First-principles data

compound, symmetry, case, observed, method, remark, result
tetragonal Cd3HgS4, P-4m2, "substitutional Sb impurity at the S site (next to 4 Cd), 1/16 substitution", -, PET-OMat-S+D3(BJ) (machine-learned potential), -, ΔE_sub 2.67 eV
bixbyite In2O3, Ia-3, "Bi substituting for In (site 1 of 2), 1 in 16", -, SOGGA11, -, ΔE_sub 1.52 eV
LaPdP, P63/mmc, "Pt substituting for Pd, 1 in 8", -, optB88-vdW, doubtful, density of electronic states g(E) within roughly 0.4 eV on either side of the Fermi level 0.383 states/eV per atom
tetragonal Ti2Ir6B, P4/mmm, "neutral B-site vacancy, relative to the pure elements, supercell of 36 atoms", -, SevenNet-0 (machine-learned potential), -, defect formation energy -0.27 eV
hexagonal Hf6GaBi2, P-62m, -, -, MN12-SX, -, density of electronic states g(E) within roughly 0.4 eV on either side of the Fermi level 0.266 states/eV per atom
monoclinic BaMg9Al3, C2/m, "substitutional Ag impurity at the Mg site (10-fold site), 1/36 substitution", -, DFT (r2SCAN), -, ΔE_sub -0.51 eV
tetragonal Ca3Zn2Ga (110) surface, P4/mmm, thickness t = 7.6 Å, -, N12, doubtful, density of electronic states g(E) within roughly 0.2 eV on either side of the Fermi level 0.863 states/eV per atom
tetragonal TiNbCN (110) surface, I41md, thickness t = 9.2 Å, -, BEEF-vdW, -, work function Φ 3.73 eV
hexagonal Pt2SnBi, P-6m2, -, -, r2SCAN-L, -, density of electronic states g(E) within roughly 0.4 eV on either side of the Fermi level 0.439 states/eV per atom
B8 aluminum arsenide, -, "substitutional Ge impurity at the Al site, 1/24 substitution", -, DFT (r2SCAN), -, ΔE_sub 1.36 eV
triclinic Zn3P2O8, P-1, -, Zn3P2O8 (phase not stated): formation enthalpy -2892 kJ/mol (298 K), vdW-DF-cx, doubtful: it includes the strain energy of another functional's geometry, enthalpy of formation -2.09 eV/atom
monoclinic Ga7AlP8, Cm, "substitutional B impurity at the Ga site (site 2 of 7), doped with 14.3% boron", -, TASK, -, calculated max. energy gap near EF 1.054 eV; calculated HOMO-LUMO energy gap ΔEHL 1.054 eV
hexagonal HfCu2Al, P63/mmc, "neutral Cu-site vacancy, 32-atom supercell", -, hybrid DFT (HSE06), -, density of electronic states g(E) within roughly 0.4 eV on either side of the Fermi level 0.308 states/eV per atom
NbMo, -, "thin (110)-oriented layer, thickness ≈ 9 Å, Ti substituted for the outermost Nb", -, BEEF-vdW, doubtful, density of electronic states g(E) within roughly 0.2 eV on either side of the Fermi level 1.210 states/eV per atom
monoclinic Ta5Nb3C4, Cm, -, -, MS-PBEl, -, density of electronic states g(E) within roughly 0.4 eV on either side of the Fermi level 0.316 states/eV per atom
tetragonal Fe4Zn3 (001) surface, I4/mmm, thickness t = 10.0 Å, -, hybrid DFT (HSE06), -, density of electronic states g(E) within roughly 0.2 eV on either side of the Fermi level 0.345 states/eV per atom; spin polarisation near the Fermi level -21.64 %; largest local spin magnetic moment μ_spin 2.934 μB
trigonal InSiO3 (11-20) surface, P-31m, thickness t = 4.8 Å, -, DFT (r2SCAN), -, calculated min. direct gap 2.966 eV
monoclinic Ca3Ag2Ge4 (010) surface, C2/m, thickness t = 6.5 Å, -, DFT (r2SCAN), -, density of electronic states g(E) within roughly 0.2 eV on either side of the Fermi level 0.400 states/eV per atom
Li2SrAsH, Cmcm, "(100) surface, 8.4 Å film", -, DFT (r2SCAN), -, specific surface energy 0.71 J m⁻²
cubic titanium carbide, -, "substitutional Lu impurity at the Ti site, 1/16 substitution", -, DFT-PBEsol, -, density of electronic states g(E) within roughly 0.4 eV on either side of the Fermi level 0.169 states/eV per atom
Ta2GaC MAX phase, P63/mmc, "Re substituting for Ta, 1 in 16", -, PET-OMat-S (machine-learned potential), -, ΔE_sub 1.51 eV
trigonal plutonium(III) oxysulfide (11-20) surface, P-3m1, thickness t = 7.6 Å, -, DFT (r2SCAN), doubtful: the cell isn't fully relaxed, specific surface energy 1.10 J m⁻²
orthorhombic Ca2Ir5B4, Fmmm, "neutral Ir-site vacancy (site 3 of 3), relative to the pure elements, supercell of 44 atoms", -, rev-vdW-DF2, doubtful: it includes the strain energy of another functional's geometry, defect formation energy 2.98 eV
cubic CoSeS, P213, "substitutional Te impurity at the S site, 1/8 substitution", -, DFT (r2SCAN), -, density of electronic states g(E) within roughly 0.4 eV on either side of the Fermi level 0.737 states/eV per atom
C54 TiSi2, Fddd, "Ag substituting for Si, 1 in 24", -, DFT (r2SCAN), -, ΔE_sub 2.35 eV
LaCuRhGe2, I-4m2, -, -, DFT-PBEsol, -, frequency of the lowest Γ-point optical mode (negative values denote imaginary frequencies) 53.08 cm-1
hexagonal HfPdGe, P63mc, "neutral Pd on the Ge site, 36-atom supercell", -, DFT (r2SCAN), -, density of electronic states g(E) within roughly 0.4 eV on either side of the Fermi level 0.310 states/eV per atom
potassium manganese fluoride, -, "thin (100)-oriented layer, thickness ≈ 9 Å", -, hybrid DFT (HSE06), not the ground state, net magnetic moment μ 1.00 μB per atom
cubic Y2IrRh, Fm-3m, "substitutional Pt impurity at the Ir site, 1/8 substitution", -, DFT (r2SCAN), -, length of lattice vector a 6.839 Å; mean dopant–neighbour distance over the 8 closest atoms 2.980 Å; ΔV/V (per-atom volumes) 0.354 %
Ta4NbGe3, I4/mcm, "(100) surface, 10.1 Å film", -, DFT (r2SCAN), -, density of electronic states g(E) within roughly 0.2 eV on either side of the Fermi level 0.720 states/eV per atom
In3PSb2, Cm, "(010) surface, 6.7 Å film", -, hybrid DFT (HSE06), doubtful: it includes the strain energy of another functional's geometry, specific surface energy 0.50 J m⁻²
monoclinic Sr2ZrSnO6, C2/m, "neutral Zr on the Sr site, relative to the pure elements, supercell of 30 atoms", -, PET-OMat-S (machine-learned potential), -, defect formation energy 1.47 eV